First-principles data

Formula	Symmetry	System	Method	Remark	Result
an isolated pair of neutral Co and Xe atoms	-	lowest electronic state found, head-on collision, by centre-of-mass energy	scalar-relativistic ωB97M-V	not checked against measurements	minimum internuclear distance at a collision energy of 1000 eV 0.627 angstrom; minimum internuclear distance at a collision energy of 3000 eV 0.451 angstrom
disilicon dinitride oxide (Si₂ON₂)	Cmc2₁	B_N	r2SCAN with HSE06 band edges	a further charge may be stable; a charge may not be stable; the carriers may be the host's own	maximum stable charge state 4 e
elemental silicon (Si)	-	Reᵢ, charge -1, spin 1, about Td symmetry, nucleus: Si with 4 Si at 2.35 to 2.38 Å and 1 Re at 2.71 Å, 2.71 Å from the atom with the most spin, mean of 6 alike	DFT-HSE06	sensitive to the k-mesh	net spin within the atom's Voronoi cell 0.009 electrons; s-orbital spin population in the atom's PAW sphere -0.003 electrons; p contribution to the site's PAW-sphere spin magnetisation -0.012 electrons; atomic d spin population ρ_d (PAW sphere) 0.008 electrons
p(2×2) asymmetric-dimer phase of clean Si₀.₅Ge₀.₅(100)	-	C atom (in C4H12NSi; bonded to 3 H and Si; one of 2 alike) of reacted SiMe2(NMe2)2 (split into C4H12NSi (on Ge and Si) and C2H6N (on Si)), surface concentration Γ = 0.82 nm⁻²	r2SCAN+rVV10	one random arrangement of the alloy; other products may be lower	C–H bond length 1.09 angstrom; C–Si bond length 1.86 angstrom; height z (z = 0 at the top heavy atom of the adsorbate-free surface) 3.0 angstrom
wurtzite AlN with Dy on 4.17% of the cation sites	-	stress-free, one quasi-random Al46Dy2N48 cell, single domain	r2SCAN+rVV10	not checked against measurements	stress-form piezoelectric constant (e33) 1.56 C m⁻²; stress-form piezoelectric constant (e31) -0.61 C m⁻²; stress-form piezoelectric constant (e15) -0.34 C m⁻²; effective thin-film piezoelectric coefficient e31,f -1.10 C m⁻²
dissociation of CO₂ into CO and O in the gas phase	-	-	PBE0-D3(BJ)//ωB97X-D3(BJ)	not checked against measurements	energy required to break the bond at T = 0 K 5.71 eV
Ga vacancy with added 3 H near the interface of amorphous SiO2 on amorphous InGaZnO4 (model 2)	-	2.4 angstroms inside the InGaZnO₄ (amorphous) from interface 1	DFT-r2SCAN	one site in one model; includes a wider rearrangement of the stack; an unsure charge correction; not checked against measurements	−ΔE for the capture of 3 free H atoms, E_F at the VBM of a-InGaZnO₄ 12.86 eV
the reaction CH2C(O)CHC(C)O* → CH2C(O)CHCO* + C* on Ru(0001)	-	-	harmonic transition-state theory on rev-vdW-DF2	this method missed its lab check on barriers	log10 of the rate constant of the forward reaction in s⁻¹ at 200 °C 5.3; log10 of the rate constant of the forward reaction in s⁻¹ at 300 °C 6.8; log10 of the rate constant of the forward reaction in s⁻¹ at 400 °C 7.9; base-10 logarithm of the per-site reverse rate constant in s⁻¹ at 300 °C and unit coverages 2.4
amorphous In-Ga-Zn oxide (In:Ga:Zn = 1:2:1)	-	Ga atom (bonded to 4 O at 1.85 to 1.88 Å), defect-free, quenched sample 2	HSE06 on r2SCAN geometries	such values missed their lab check; a learned potential made the glass	C_Q (e²qQ/h) of ⁷¹Ga -6.1 MHz
van der Waals stack of two identically oriented BN monolayers in the Ab Bc arrangement	-	8 GPa out-of-plane compression, bottom-to-top site notation, anions capitalized	rev-vdW-DF2	not checked against measurements; sensitive to the choice of valence shells	vertical distance between the nearest atomic planes of adjacent layers 2.895 angstrom
N vacancy in a stack of monoclinic HfO2(010) between TiN(001) electrodes with 7.5 more O per nm²	-	electrode side of interface 1, 4.4 Å from the interface, 6 Ti neighbours, 9.4×10¹³ /cm²	DFT-r2SCAN	one site in one model; not checked against measurements	defect formation energy for electrons exchanged with the electrode Fermi level, with respect to N₂ molecules 3.08 eV
Al(Me-amd)(CH3)2 adsorbed on Al-terminated RuAl(100)	-	Me-amd: N,N'-dimethylacetamidinate	r2SCAN+rVV10//rev-vdW-DF2	the same calculation in rev-vdW-DF2 missed its lab check on binding energies	G_ads (harmonic), 10 Pa, 200 °C -0.09 eV; G_ads (harmonic), 10 Pa, 300 °C 0.29 eV; G_ads (harmonic), 10 Pa, 400 °C 0.66 eV
rutile (titanium(IV) oxide)	-	W_Ti, charge +1, spin 1/2, about D2h symmetry, nucleus: Ti with 6 O at 1.94 to 2.00 Å, 3.6 Å from the atom with the most spin, mean of 4 alike	PBEsol on HSE06 geometries	-	net spin within the atom's Voronoi cell 0.025 electrons
monoclinic HfO2	P21/c	As on Hf's site, charge -1, no free-carrier scattering, 1e20 defects/cm³	r2SCAN + T-matrix and Boltzmann transport	this method missed its lab check on dopants that give free carriers; the defect's scattering is probably a little low; the host's anharmonic force constants fit less well than usual	average inverse relaxation time for phonon-defect scattering at 1.5 THz 1.6 ns⁻¹; average inverse relaxation time for phonon-defect scattering at 2 THz 5.5 ns⁻¹; average inverse relaxation time for phonon-defect scattering at 3 THz 27 ns⁻¹; average inverse relaxation time for phonon-defect scattering at 4 THz 57 ns⁻¹; average inverse relaxation time for phonon-defect scattering at 6 THz 59 ns⁻¹; average inverse relaxation time for phonon-defect scattering at 8 THz 96 ns⁻¹
gaseous SiCl4(NHMe2)⁻	-	doublet, anion of: tetrachloro(dimethylamine)silicon	ωB97X-D3(BJ)	-	center-to-ligand d_min(Si–Cl) 2.132 angstrom; longest centre–ligand distance r_max(Si–Cl) 2.353 angstrom; Si–N interatomic distance 2.296 angstrom; Cl-Si-Cl bond angle (min.) 94 °; largest angle subtended at Si by two Cl atoms 163 °; smallest Cl–Si–N valence angle 80 °
In-Ga-Zn oxide (amorphous, 2:1:3 metal atomic ratio)	-	Ga atom (neighbours O at 1.89, 1.90, 2.02 and 2.02 Å; H at 1.68 Å; nearest metal Zn at 2.72 Å; 1.68 Å from the defect) at interstitial H (charge -1; as H on metal; nearest metals Ga at 1.7 Å, Zn at 2.0 Å, Zn at 2.4 Å, Zn at 2.8 Å and Zn at 3.2 Å)	HSE06 on r2SCAN geometries	such values missed their lab check; a learned potential made the glass; usually not the lowest form at this charge	C_Q (e²qQ/h) of ⁷¹Ga 26.6 MHz; asymmetry η_Q of the quadrupole coupling tensor 0.39
isolated O⁰–Fe⁰ atom pair	-	lowest-energy electronic solution found, vs. two non-interacting atoms	scalar-relativistic MP2	not checked against measurements	V(r = 0.125 Å) 10138.6 eV; V(r = 0.15 Å) 7350.6 eV; V(r = 0.2 Å) 4178.7 eV; V(r = 0.25 Å) 2579.0 eV; V(r = 0.3 Å) 1706.7 eV; V(r = 0.35 Å) 1189.8 eV
gas-phase dissociation SnCl2(OEt) → SnCl2 + OEt	-	-	r2SCAN-D4//ωB97X-D3(BJ)	not checked against measurements; a structure keeps a stray imaginary mode	energy required to break the bond at T = 0 K 1.33 eV
(0001) LaF₃	-	reaction La* + F* + H2O(g) → La(OH)* + HF(g) at a top La atom (originally bonded to 9 F), surface unit cell of 1.33 nm²	rev-vdW-DF2//r2SCAN+rVV10	not checked against measurements	reaction energy for uptake of the ligand 0.58 eV
wurtzite-type ZnO with lithium substituted on 16.7% and indium on 16.7% of the cation sites	-	zero stress, one Zn₃₂Li₈In₈O₄₈ special quasirandom structure (SQS)	r2SCAN+rVV10	-	effective CN of Zn 3.9; mean bond length around Zn 1.966 angstrom; effective CN of Li 3.9; mean bond length around Li 1.962 angstrom; effective CN of In 4.0; mean bond length around In 2.067 angstrom
gas-phase EI fragmentation pathway Ni(OAc)₂ + e⁻ → [Ni(OAc)]⁺ + OAc + 2e⁻	-	-	PBE0-D3(BJ)//ωB97X-D3(BJ)	not checked against measurements; a ground state's spin is unsure	0 K thermochemical threshold energy 11.90 eV
pristine TiN(100)	-	bis(ethylbenzene)molybdenum adsorbed on a full inhibitor layer of bis(dimethylamino)dimethylsilane (bound by SiMe2(NMe2)2 → SiC4H12N* + C2H6N*; 1.1 per nm²), 1.78 nm² surface unit cell	r2SCAN+rVV10	not checked against measurements; a structure isn't fully relaxed	molecular adsorption energy (negative if bound) -0.83 eV
B(OH)₃(aq) + H₂O = B(OH)₄⁻ + H⁺	-	-	ωB97M-V/C-PCM//B3LYP-D4 with no outer waters and a literature proton hydration energy	the same calculation in ωB97M-V/SMD missed its lab check	acidity constant pK_a at 25 °C 15.4
polar orthorhombic (Pca21) ZrO2 with Mg on 3.12% of the cation sites and Mo on 3.12% of the cation sites	-	stress-free, one quasi-random Zr30MgMoO64 cell, single domain, axis 1 the long one and 3 along the polarization as counted from fluorite	DFT-r2SCAN	not checked against measurements	stress-form piezoelectric constant (e33) -2.05 C m⁻²; stress-form piezoelectric constant (e31) -3.28 C m⁻²; stress-form piezoelectric constant (e32) -2.48 C m⁻²; stress-form piezoelectric constant (e15) -0.46 C m⁻²; stress-form piezoelectric constant (e24) 0.70 C m⁻²